Simulation summary

According to r²SCAN, the recoil ejection of O from the surface of rearranged form of bare monoclinic HfO2(001) (kick 25° from the outward normal at a random open azimuth to the O atom, which has 2 O-Hf bonds to the surface and is outermost, 1.06 nm² cell at 0 K) has a mean length of its O-Hf bonds to the surface (before the kick) of 1.94 Å, a q_Bader of the kicked O (before the kick) of -1.20 e and a mean Bader charge ⟨q_Hf⟩ of its bonding partners before the recoil of 2.55 e.